Compound  Space group  Functional  Result  experimental value
ZnTe  P63mc  DFT (PBE)  crystal density 5.422 g/cc; average distance from each atom to its closest neighbor 2.675 angstrom; unit-cell edge length a 4.367 angstrom; c lattice constant 14.32 angstrom; Te-site bond length averaged over the 4 nearest neighbours 2.678 angstrom  ZnTe (zincblende, F-43m): density 5.636 g/cm³
InBAsBi  R3m, rhombohedral  DFT (r2SCAN)  crystal density 6.875 g/cc; average distance from each atom to its closest neighbor 2.300 angstrom; unit-cell edge length a 4.094 angstrom; c lattice constant 20.44 angstrom; Bi-site bond length averaged over the 3 nearest neighbours 2.489 angstrom  -
SrHfMoO$_6$  F$\bar{4}$3m, cubic  DFT (PBE)  crystal density 5.970 g/cc; average distance from each atom to its closest neighbor 2.040 angstrom; unit-cell edge length a 7.987 angstrom; Sr-site bond length averaged over the 12 nearest neighbours 2.825 angstrom  -
Ag$_2$ClI  P3m1, trigonal  DFT (PBEsol)  crystal density 5.337 g/cc; average distance from each atom to its closest neighbor 2.616 angstrom; unit-cell edge length a 4.387 angstrom; c lattice constant 7.059 angstrom; Ag-site bond length averaged over the 4 nearest neighbours 2.679 angstrom  -